[r2SCAN+rVV10] free-standing (110)-cut membrane of rutile-structured GeO2 (P42/mnm) comprising 6 cationic layers, 2×1 cell, bare, doped with 2 Sc for Ge and 1 O vacancy per 36 Å² cell, dopants in the outermost cation layer (remark: not checked against measurements): solution energy (taking up bixbyite Sc2O3 and giving off rutile GeO2) = 0.182 eV per Sc, change in E_vac(dopant side) − E_vac(far side) due to doping = -0.96 eV
[binary-encounter-Bethe (BEB) theory on G0W0 levels//ωB97X-D3(BJ)] gaseous InCl3(AsH3), name: (arsine)trichloroindium (remark: this method missed its lab check): σ_max (total electron-impact ionization) = 19.3 Å²
[transition-state theory on r2SCAN+rVV10 with PBEsol's prefactor] N adatom on Zr(0001) (remark: this method missed its lab check on barriers; the adatom is metastable, as it's lower once it enters or rearranges the surface; the slab's magnetism may be an artefact): rate constant k_hop(25 °C) per path, easiest direction = 0.018 s⁻¹, rate constant k_hop(100 °C) per path, easiest direction = 18 s⁻¹, rate constant k_hop(250 °C) per path, easiest direction = 46000 s⁻¹, rate constant k_hop(400 °C) per path, easiest direction = 3.6e+06 s⁻¹
[PBEsol ΔSCF on HSE06 geometries] SiO2 on Si3N4, Si atom (bonded to 4 N at 1.66 to 1.85 Å; 2.8 Å from the defect's centre; 4.5 Å into the amorphous Si3N4 from the other interface) at a Si dangling bond (backed by three N) with Sb in place of the Si (charge +1; spin moment 1 μB; 6.7 Å into the amorphous Si3N4 from the interface) in a stack (remark: atoms' shifts narrowly missed their lab check; one small model of the interface; the frozen core made Si's shifts 12% too large in test molecules): initial-state contribution to the Si 2p core-level shift relative to the mean line position inside defect-free amorphous Si3N4 = 0.39 eV, Si 2p CLS, screening part (ref. mean line inside defect-free a-Si3N4) = -0.17 eV
[rev-vdW-DF2] adsorbed palladium cluster of 3 atoms on clean InP(110), lowest form found, including any reaction with the surface (remark: the same calculation in r2SCAN+rVV10 missed its lab check; it reacts with the surface, and a lower structure may well be missing): energy per atom above the bulk-metal reference = 0.09 eV, Eb = (E_slab + n E_atom − E_cluster/slab)/n = 3.94 eV
[HISS] B1 MgO, substitutional Zr impurity at the Mg site, net spin 1 μB at charge +1 and 2 μB at charge 0 (remark: this method missed its lab check): (+/0) donor level above the valence band = 6.57 eV, donor ionization energy (+/0) = 1.24 eV
[LAK on r2SCAN geometries] non-crystalline In-Zn oxide of metal composition In:Zn = 1:5, H atom (of a hydroxyl; nearest O at 1.014 and 1.55 Å; its O has Zn at 1.94 Å (which has 4 O), Zn at 1.97 Å (4 O), Zn at 2.40 Å (4 O)) at interstitial H (charge +1; as a hydroxyl; nearest metals Zn at 2.3 Å, Zn at 2.4 Å, Zn at 2.5 Å, Zn at 2.6 Å and Zn at 3.1 Å) (remark: such values missed their lab check, which had only other elements; a learned potential made the glass): ²H C_Q = 0.156 MHz, asymmetry ηQ of the quadrupole coupling tensor = 0.08
[DFT-HSE06] cassiterite (SnO2), defect pair of a substitutional Al impurity at the Sn site and a substitutional Al impurity at the Sn site, charge 0, spin 1, about C1 symmetry, nucleus: O with 1 Al at 2.11 Å and 2 Sn at 2.23 to 2.26 Å, 2.78 Å from the atom with the most spin: isotropic part of the ¹⁷O hyperfine tensor = -27.3 MHz, ¹⁷O anisotropic HFCC A_aniso (A∥ = A_iso + 2A_aniso) = -64.7 MHz, ¹⁷O CQ = -13.1 MHz, asymmetry of the EFG tensor = 0.07, net spin within the atom's Voronoi cell = 0.901 electrons, site-projected net spin of s character (PAW sphere) = 0.013 electrons
[HSE06+D3(BJ)] oxygen vacancy with an added hydrogen atom near the interface of amorphous HfO2 deposited on monolayer MoS2, 1.1 Å into the amorphous HfO2 from interface 1 (remark: one site in one model; the defect moves or rebonds away from this site; a lower structure may be missing; the passivant doesn't stay bonded at the defect; includes a wider rearrangement of the stack; not checked against measurements): hydrogen binding energy (positive when bound, relative to the free atom) for a charge-conserving reaction at q = +2 = -1.71 eV, binding energy (positive if bound) relative to a free H atom, Fermi level at the VBM of monolayer MoS2 = 4.64 eV, Eb relative to an isolated H atom (positive if bound), EF at midgap of monolayer MoS2 = 3.58 eV, binding energy (positive if bound) relative to a free H atom, Fermi level at the CBM of monolayer MoS2 = 2.52 eV
[DD-r2SCAN] diamond cubic Si in Fd-3m, No. 227, defect pair of a substitutional Zn dopant and a C interstitial defect, net spin 1 μB at charge +1 and 0 μB at charge 0 (remark: it has rearranged away from the named sites; the same atoms are lower as another defect; such values missed their lab check): vertical emission energy for radiative capture of an electron by the defect in charge state +1 = 0.54 eV, vertical photoionisation energy for electron release from charge state 0 = 1.06 eV, vertical transition energy for radiative hole capture, initial charge state 0 = 0.09 eV, E_opt (vertical), hole photoionization to the valence band from charge +1 = 0.61 eV
[HSE06 on r2SCAN geometries] amorphous Ga2O3, O atom (bonded to 2 Ga; 3.88 Å from the defect) at interstitial H (charge -1; as H on metal; nearest metals Ga at 1.5 Å, Ga at 2.6 Å, Ga at 3.4 Å, Ga at 3.4 Å and Ga at 3.5 Å) (remark: such values missed their lab check; a learned potential made the glass; usually not the lowest form at this charge): ¹⁷O C_Q = -6.81 MHz
[ωB97X-D3(BJ)] pre-reactive complex for gas-phase ligand exchange between IrCl3 and SiH2I2 to form IrCl2I and SiH2ClI, triplet: Si–Cl distance (bond formed in the reaction) = 3.24 Å, bond order (Mayer) of the Si–Cl bond formed on going from reactants to products = 0.07